Computed values

LAK on r2SCAN geometries predicts that an O atom (bonded to 2 Ga and 2 Zn; 3.05 Å from the defect) at interstitial H (charge -1; as a hydroxyl; nearest metals Ga at 2.2 Å, Ga at 2.4 Å, Zn at 2.4 Å, Zn at 2.6 Å and Zn at 2.7 Å) in amorphous Ga-Zn-O with Ga:Zn = 1:1 (remark: such values missed their lab check; a learned potential made the glass; metals trap two of the electrons, and in HSE06 such forms are almost never as stable as charge +1; includes a lasting rearrangement of the glass) has a ¹⁷O quadrupolar coupling constant C_Q of -3.29 MHz.
HSE06 on r2SCAN geometries gives an O atom (bonded to 1 In, 1 Ga and 1 Zn; 2.11 Å from the defect) at an O vacancy (charge +2; the missing O was bonded to 2 In and 2 Zn; nearest metals Zn at 2.2 Å, In at 2.4 Å, In at 2.4 Å, Ga at 3.0 Å and Zn at 3.5 Å) in am-InGaZnO$_4$ (remark: such values missed their lab check; a learned potential made the glass; includes a lasting rearrangement of the glass) a ¹⁷O quadrupolar coupling constant C_Q of 3.80 MHz.
LAK on r2SCAN geometries predicts that an O atom (bonded to 2 In and 1 Ga; to 2 In, 1 Ga and 1 Zn without the defect; 2.41 Å from the defect) at an O vacancy (charge +2; the missing O was bonded to 1 In, 2 Ga and 1 Zn; nearest metals Ga at 2.1 Å, Ga at 2.2 Å, In at 2.7 Å, Ga at 3.0 Å and Zn at 3.1 Å) in amorphous In-Ga-Zn oxide (In:Ga:Zn = 2:1:1) (remark: such values missed their lab check; a learned potential made the glass; includes a lasting rearrangement of the glass) has a ¹⁷O quadrupolar coupling constant C_Q of 4.83 MHz.
HSE06 on r2SCAN geometries gives an O atom (bonded to 2 In and 1 Zn; to 2 In and 2 Zn without the defect; 2.23 Å from the defect) at interstitial H (charge -1; as a hydroxyl; nearest metals Zn at 2.3 Å, Zn at 2.3 Å, Zn at 2.5 Å, In at 2.7 Å and In at 3.1 Å) in amorphous 4:2:3 indium-gallium-zinc oxide (remark: such values missed their lab check; a learned potential made the glass; it may ionize in a larger cell; metals trap two of the electrons, and in HSE06 such forms are almost never as stable as charge +1) a ¹⁷O quadrupolar coupling constant C_Q of 4.75 MHz.